{"formula": "(110)-oriented monoclinic BiGaSe₃ surface", "sg": "P2₁/m, no. 11", "case": "film thickness 13.9 Å", "xc": "r²SCAN+SOC", "remark": "doubtful: it includes the strain energy of another functional's geometry", "γ_surf [J/m2]": 0.2}
{"formula": "InSnSb", "sg": "P63mc", "case": "(11-20) surface, 6.4 Å film", "xc": "r2SCAN meta-GGA", "γ_surf [J/m2]": 0.3}